Compound, Space group, System, Theory, γ_surf [J m-2]
(11-20) Pt2TiZrSi2 surface, R3m, 8.4 Å film, r²SCAN, 2.17
(110) Ir5TiSc4 surface, P4/mmm, 8.7 Å film, GGA-PBEsol, 2.09